DFT results

DFT (PBEsol) run on CaMnSi(100) slab (space group P4/nmm), 5.8 Å slab finished: average DOS within approximately ±0.2 eV of the Fermi level = 0.757 states/eV per atom, spin polarisation in the vicinity of the Fermi level = 2.99 %, maximum local spin moment = 2.134 μ_B
DFT (PBE) run on CoNiGeSi(110) slab (space group Pmm2), 8.9 Å slab finished: average DOS within approximately ±0.2 eV of the Fermi level = 0.653 states/eV per atom
DFT (PBEsol) run on RuCoSi₄(110) slab (space group C2/m), 3.6 Å slab finished: average DOS within approximately ±0.2 eV of the Fermi level = 0.669 states/eV per atom
DFT (PBE) run on GaAl(101̄0) slab (space group R3̄m), 8.4 Å slab (remark: doubtful) finished: average DOS within approximately ±0.2 eV of the Fermi level = 0.377 states/eV per atom
PW91 run on tungsten monophosphide(112̄0) slab (space group P6̄m2), 4.8 Å slab finished: average DOS within approximately ±0.2 eV of the Fermi level = 0.278 states/eV per atom
DFT (PBE) run on ScAg, thin (110)-oriented layer, thickness ≈ 12 Å, Mg substituted for the outermost Sc finished: average DOS within approximately ±0.2 eV of the Fermi level = 0.770 states/eV per atom
PBE+D3(BJ) run on cadmium silicon diphosphide (space group R3m) finished: average DOS within approximately ±0.2 eV of the Fermi level = 0.275 states/eV per atom, average vF = 3.540 10⁵ m/s
r2SCAN meta-GGA run on MoNiSi, (110) film, about 10 Å thick (on the ordered crystal's own axes), with Nb for the outermost Mo finished: average DOS within approximately ±0.2 eV of the Fermi level = 0.612 states/eV per atom, spin polarisation in the vicinity of the Fermi level = 45.89 %, maximum local spin moment = 1.099 μ_B
DFT (PBE) run on zinc-blende niobium(III) nitride (space group F4̄3m) finished: average DOS within approximately ±0.2 eV of the Fermi level = 0.693 states/eV per atom, average vF = 3.721 10⁵ m/s
DFT (PBE) run on MgAl (space group R3̄m) finished: average DOS within approximately ±0.2 eV of the Fermi level = 0.397 states/eV per atom, average vF = 11.99 10⁵ m/s
r2SCAN+rVV10 run on TiNbSi4 (space group P21/m), (010) surface, 7.1 Å film finished: average DOS within approximately ±0.2 eV of the Fermi level = 0.376 states/eV per atom
DFT-LDA run on HfVS4 (space group P2/m) finished: average DOS within approximately ±0.2 eV of the Fermi level = 0.590 states/eV per atom, spin polarisation in the vicinity of the Fermi level = 51.31 %, maximum local spin moment = 0.771 μ_B
DFT (PBE) run on ZnSiAsSb(112̄0) slab (space group R3m), 6.1 Å slab finished: average DOS within approximately ±0.2 eV of the Fermi level = 0.480 states/eV per atom
DFT (PBEsol) run on NaCd(010) slab (space group Pmmn), 7.8 Å slab (remark: doubtful) finished: average DOS within approximately ±0.2 eV of the Fermi level = 0.400 states/eV per atom
DFT (PBE) run on WVO₄ (space group Cmmm) finished: average DOS within approximately ±0.2 eV of the Fermi level = 0.455 states/eV per atom, spin polarisation in the vicinity of the Fermi level = 57.11 %, maximum local spin moment = 1.350 μ_B
DFT-LDA run on PtNiSi₂(110) slab (space group P4mm), 9.2 Å slab finished: average DOS within approximately ±0.2 eV of the Fermi level = 0.213 states/eV per atom
DFT (PBEsol) run on Hf2S (space group P63/mmc) finished: average DOS within approximately ±0.2 eV of the Fermi level = 0.400 states/eV per atom
DFT (PBE) run on Al₂Ru(311) slab (space group Fm3̄m), 12.2 Å slab finished: average DOS within approximately ±0.2 eV of the Fermi level = 0.489 states/eV per atom
WC run on Ti2NbN3 (space group I4/mmm), (110) surface, 8.6 Å film finished: average DOS within approximately ±0.2 eV of the Fermi level = 0.475 states/eV per atom
DFT (PBE) run on MoPt2-type VPt₂(010) slab, 3.8 Å slab finished: average DOS within approximately ±0.2 eV of the Fermi level = 1.789 states/eV per atom
DFT (PBE) run on elemental tantalum, thin (111)-oriented layer, thickness ≈ 10 Å, Au substituted for the outermost Ta finished: average DOS within approximately ±0.2 eV of the Fermi level = 1.173 states/eV per atom
DFT (PBEsol) run on W₂MoSi₆(100) slab (space group C2/m), 17.6 Å slab finished: average DOS within approximately ±0.2 eV of the Fermi level = 0.242 states/eV per atom
r2SCAN meta-GGA run on NbMoS₄ (space group Cm), 2D slab, layer count 1 finished: average DOS within approximately ±0.2 eV of the Fermi level = 0.449 states/eV per atom
DFT (PBEsol) run on beta-nickel monohydride(001) slab, 11.0 Å slab (remark: doubtful) finished: average DOS within approximately ±0.2 eV of the Fermi level = 0.479 states/eV per atom